formula, system, theory, Al-C distance in the transition state (breaking bond) [Å], magnitude of the transition state's imaginary frequency (rigid slab) [cm-1], net Bader charge on the adsorbate in the transition state [e], zero-point correction to the forward barrier [eV]
reaction Al(CH3CH(CH2)CH3)(acac)* → Al(acac)* + CH3CH(CH2)CH3* on Al-terminated NiAl(100), acac: acetylacetonate, rev-vdW-DF2, 2.87, 65, -2.26, -0.02